## MgAg2TeSe4 (space group P2/m)
SCAN+rVV10 results
remark: doubtful: it includes the strain energy of another functional's geometry
relative energy vs. the Imma ordering with 46% heteroatomic pairs: 0.272 meV/atom